Calculated properties

harmonic transition-state theory on r2SCAN+rVV10//rev-vdW-DF2 gives HCOOH* → CHOH* + O* on Ru(10-15) with 8.9 × 10¹⁴ O atoms/cm² present beforehand (lateral cell area: 1.35 nm²) (remark: the same calculation in rev-vdW-DF2 missed its lab check on clean surfaces' barriers; the barrier may be too high, as the path starts above the reactants' lowest state; the layer rearranges into a higher form than its reference, and a lower one may exist; the search may have missed a lower arrangement of the layer) a lg(k_fwd/s⁻¹) at 200 °C of -6.8, a lg(k_fwd/s⁻¹) at 300 °C of -3.5, a lg(k_fwd/s⁻¹) at 400 °C of -1.1 and a log10 of the reactive sticking coefficient at 300 °C, neglecting site blocking by the layer of -10.5.

r2SCAN+rVV10 predicts that ML HfOBr2 (structure type: NbOI2) (PE phase, fully optimized cell) (remark: not checked against measurements; it has no polar well) has an E − E_polar of 0.0 meV per 8-atom cell.

r2SCAN+rVV10 predicts that the reaction La-O + H2S → La-SH + H-O of one molecule with one La-O bond in a-La2Si2O7 (at one 2.64 Å bond picked for a low transition state and for a low product, with the attacked La bonded to 9 O, and the leaving O to 3 La at angles of 95° and 138° to the bond, at the transition state) (remark: a learned potential made the glass; other bonds change too; the attacked bond doesn't fully break) has a net Bader charge of the lanthanum atom under attack of 2.22 e, an atoms-in-molecules (AIM) net charge of the leaving oxygen of -1.30 e, a partial charge (Bader) on the molecule's S of -0.13 e and a Bader charge q(H) of the transferred atom of 0.01 e.

RPBE ΔSCF on r2SCAN+rVV10 geometries predicts that a surface Ti atom (bonded to 5 N, and to C of the adsorbate; 0.1 Å below the adsorbate-free surface's top heavy atom) beside intact adsorbed CF2 on bare (100) face of TiN (adsorbate coverage of 0.86 per nm²) (remark: its lab check passed, but had no case like this; its calibration, in a metal, may not carry over) has a Ti 2p3/2 binding energy (referenced to the Fermi level, calibrated to one measured line) of 454.82 eV.

HSE06 on r2SCAN geometries gives a Zn atom (bonded to 4 O; 2.91 Å from the defect) (the higher in coupling of 2 such) at an O vacancy with one H 3.6 Å away (charge -1; as H on metal; the missing O was bonded to 2 In and 1 Zn; the metals nearest to the vacant site are Zn at 1.4 Å, Ga at 1.5 Å, In at 2.4 Å, Zn at 2.9 Å and Zn at 3.5 Å) in amorphous InGaZnO4 (cooled at 3 K/ps) (remark: such values missed their lab check; a learned potential made the glass; metals trap two of the electrons, and in HSE06 such forms are almost never as stable as charge +1) a ⁶⁷Zn quadrupole coupling constant (C_Q) of 27.7 MHz.

r2SCAN with semicore states predicts that an O atom (bonded to 3 In and 1 Ga at 1.86 to 2.36 Å) in amorphous In-Ga-Zn oxide (In:Ga:Zn = 10:1:1) (defect-free, quenched sample 5) (remark: such values missed their lab check; a learned potential made the glass) has a ¹⁷O quadrupolar coupling constant C_Q of 2.41 MHz.

PBEsol ΔSCF on r2SCAN+rVV10 geometries gives a surface O atom (bonded to 2 Hf, and to Hf of the adsorbate; 0.2 Å below the adsorbate-free surface's top heavy atom) beside reacted Hf(NMe2)4 (turned into C8H25HfN4 (with H from the slab, on N and O)) on aminated m-HfO2(001) with 3.8 bridging NH2/nm² and 3.8 bridging OH/nm² (adsorbate coverage of 0.95 per nm²) (remark: its lab check passed, but had no case like this; the surface is metastable, as it has a lower form; other products may be lower) an E_B(O 1s) (adsorbate-free surface E_vac = 0, calibrated to one experimental line) of 534.33 eV and a ΔE_B(O 1s) relative to the substrate line of -0.49 eV.

DD-r2SCAN gives a Co_Si center in zinc-blende carborundum (total magnetization (μB): 1 for q = 0, 2 for q = -1, metastable minimum for q = -1) (remark: such values missed their lab check) an energy released on relaxing charge state 0 from the equilibrium geometry of charge state -1 to its own of 0.32 eV, a Huang–Rhys S of the final charge state 0 after a vertical transition at the geometry of charge state -1 of 4.9, an effective phonon energy ħΩ in charge state 0, along the 0/-1 configuration coordinate of 57 meV, an energy released on relaxing charge state -1 from the equilibrium geometry of charge state 0 to its own of 0.35 eV, a Huang–Rhys S of the final charge state -1 after a vertical transition at the geometry of charge state 0 of 5.1 and an effective phonon energy ħΩ in charge state -1, along the 0/-1 configuration coordinate of 61 meV.